{"formula": "ligand redistribution Pt(CH₂CHCH₂)₂(g) + AlH₃(g) → PtH(CH₂CHCH₂)(g) + AlH₂(CH₂CHCH₂)(g)", "xc": "transition-state theory with Eckart tunneling on CCSD(T)//ωB97X-D3(BJ)", "remark": "not checked against measurements; in ωB97M-V at 300 °C it's limited by the products' separation, so only an upper bound; a lower saddle may exist; overstated, as the saddle lies below the reactants; the pair may be trapped as a complex; its basis overbinds saddles with such heavy atoms, so the barrier is probably too low", "log10 k at 100 °C (high-pressure limit, k in cm³ molecule⁻¹ s⁻¹)": -20.0, "log10 k at 200 °C (high-pressure limit, k in cm³ molecule⁻¹ s⁻¹)": -17.1, "log10 k at 300 °C (high-pressure limit, k in cm³ molecule⁻¹ s⁻¹)": -15.2, "log10 k at 400 °C (high-pressure limit, k in cm³ molecule⁻¹ s⁻¹)": -13.9}
{"formula": "reaction of TaBr₄Cl with HCl to form TaBr₃Cl₂ and HBr in the gas phase", "xc": "transition-state theory with Eckart tunneling on ωB97M-V//ωB97X-D3(BJ)", "remark": "this method missed its lab check on rates", "log10 k at 100 °C (high-pressure limit, k in cm³ molecule⁻¹ s⁻¹)": -16.1, "log10 k at 200 °C (high-pressure limit, k in cm³ molecule⁻¹ s⁻¹)": -15.5, "log10 k at 300 °C (high-pressure limit, k in cm³ molecule⁻¹ s⁻¹)": -15.0, "log10 k at 400 °C (high-pressure limit, k in cm³ molecule⁻¹ s⁻¹)": -14.7}
{"formula": "gas-phase reaction MoH2Cp2 + SiCl(OSiH3)3 → MoHCp2Cl + SiH(OSiH3)3", "case": "second reactant: a molecular model of a chloride; surface modeled: silica", "xc": "transition-state theory with Eckart tunneling on PBE0-D3(BJ)//ωB97X-D3(BJ)", "remark": "not checked against measurements; another path may be far faster", "log10 k at 100 °C (high-pressure limit, k in cm³ molecule⁻¹ s⁻¹)": -36.4, "log10 k at 200 °C (high-pressure limit, k in cm³ molecule⁻¹ s⁻¹)": -32.3, "log10 k at 300 °C (high-pressure limit, k in cm³ molecule⁻¹ s⁻¹)": -29.5, "log10 k at 400 °C (high-pressure limit, k in cm³ molecule⁻¹ s⁻¹)": -27.5}
{"formula": "the gas-phase silylation MoOCl3 + Si2Cl6 → MoO(SiCl3)Cl2 + SiCl4", "xc": "transition-state theory with Eckart tunneling on ωB97M-V//ωB97X-D3(BJ)", "remark": "not checked against measurements", "log10 k at 100 °C (high-pressure limit, k in cm³ molecule⁻¹ s⁻¹)": -40.7, "log10 k at 200 °C (high-pressure limit, k in cm³ molecule⁻¹ s⁻¹)": -35.6, "log10 k at 300 °C (high-pressure limit, k in cm³ molecule⁻¹ s⁻¹)": -32.2, "log10 k at 400 °C (high-pressure limit, k in cm³ molecule⁻¹ s⁻¹)": -29.8}
{"formula": "reaction of SiHCl₃ with HBr to form SiHBrCl₂ and HCl in the gas phase", "xc": "transition-state theory with Eckart tunneling on PW6B95-D3(BJ)//ωB97X-D3(BJ)", "remark": "the same calculation in ωB97M-V missed its lab check on rates", "log10 k at 100 °C (high-pressure limit, k in cm³ molecule⁻¹ s⁻¹)": -34.0, "log10 k at 200 °C (high-pressure limit, k in cm³ molecule⁻¹ s⁻¹)": -29.5, "log10 k at 300 °C (high-pressure limit, k in cm³ molecule⁻¹ s⁻¹)": -26.5, "log10 k at 400 °C (high-pressure limit, k in cm³ molecule⁻¹ s⁻¹)": -24.4}
{"formula": "the gas-phase protolysis VOCl3 + CH3CH(CH3)OH → VO(CH3CH(CH3)O)Cl2 + HCl", "xc": "transition-state theory with Eckart tunneling on CCSD(T)//ωB97X-D3(BJ)", "remark": "the same calculation in ωB97M-V missed its lab check on rates; its basis overbinds saddles with such heavy atoms, so the barrier is probably too low", "log10 k at 100 °C (high-pressure limit, k in cm³ molecule⁻¹ s⁻¹)": -19.2, "log10 k at 200 °C (high-pressure limit, k in cm³ molecule⁻¹ s⁻¹)": -18.4, "log10 k at 300 °C (high-pressure limit, k in cm³ molecule⁻¹ s⁻¹)": -17.9, "log10 k at 400 °C (high-pressure limit, k in cm³ molecule⁻¹ s⁻¹)": -17.4}
{"formula": "gas-phase reaction Al(CH3)3 + SiCl(OSiH3)3 → Al(CH3)2Cl + Si(CH3)(OSiH3)3", "case": "second reactant: a molecular model of a chloride; surface modeled: silica", "xc": "transition-state theory with Eckart tunneling on PW6B95-D3(BJ)//ωB97X-D3(BJ)", "remark": "not checked against measurements", "log10 k at 100 °C (high-pressure limit, k in cm³ molecule⁻¹ s⁻¹)": -25.9, "log10 k at 200 °C (high-pressure limit, k in cm³ molecule⁻¹ s⁻¹)": -23.8, "log10 k at 300 °C (high-pressure limit, k in cm³ molecule⁻¹ s⁻¹)": -22.4, "log10 k at 400 °C (high-pressure limit, k in cm³ molecule⁻¹ s⁻¹)": -21.4}
{"formula": "reaction of W(NH₂)₃Br₂ with NH₃ to form W(NH₂)₄Br and HBr in the gas phase", "xc": "transition-state theory with Eckart tunneling on PW6B95-D3(BJ)//ωB97X-D3(BJ)", "remark": "the same calculation in ωB97M-V missed its lab check on rates; strong spin-orbit coupling is left out", "log10 k at 100 °C (high-pressure limit, k in cm³ molecule⁻¹ s⁻¹)": -19.9, "log10 k at 200 °C (high-pressure limit, k in cm³ molecule⁻¹ s⁻¹)": -18.4, "log10 k at 300 °C (high-pressure limit, k in cm³ molecule⁻¹ s⁻¹)": -17.4, "log10 k at 400 °C (high-pressure limit, k in cm³ molecule⁻¹ s⁻¹)": -16.7}
{"formula": "insertion reaction SiH₂Cl₂ + GeH₂ → GeH₂ClSiH₂Cl in the gas phase", "xc": "transition-state theory with Eckart tunneling on PBE0-D3(BJ)//ωB97X-D3(BJ)", "remark": "the same calculation in ωB97M-V missed its lab check on rates; may be far slower at low pressure", "log10 k at 100 °C (high-pressure limit, k in cm³ molecule⁻¹ s⁻¹)": -12.6, "log10 k at 200 °C (high-pressure limit, k in cm³ molecule⁻¹ s⁻¹)": -12.8, "log10 k at 300 °C (high-pressure limit, k in cm³ molecule⁻¹ s⁻¹)": -12.9, "log10 k at 400 °C (high-pressure limit, k in cm³ molecule⁻¹ s⁻¹)": -12.9}